Simulation summary

OH-terminated anatase TiO2(001) (4.7 terminal OH nm⁻²), intact adsorbed HfBr4, 0.78 nm⁻² coverage by r2SCAN on r2SCAN+rVV10 geometries (remark: the real surface's full reconstruction is left out) → change in vacuum level on adsorption (after minus before) 0.37 eV
fluorinated (001)-oriented m-HfO2 slab with 7.6 bridge-bonded F atoms per nm², intact adsorbed SiF4, 0.95 nm⁻² coverage by r2SCAN on r2SCAN+rVV10 geometries (remark: one of several forms of this termination; the surface is metastable, as it has a lower form; at best metastable, as a reacted form is lower) → change in vacuum level on adsorption (after minus before) 0.60 eV
bare (010)-oriented β-Ga2O3 surface, reacted HBr (split into Br (on Ga) and H (on O)), 0.73 nm⁻² coverage by r2SCAN on r2SCAN+rVV10 geometries (remark: the surface is metastable, as it has a lower form; other products may be lower) → change in vacuum level on adsorption (after minus before) -0.35 eV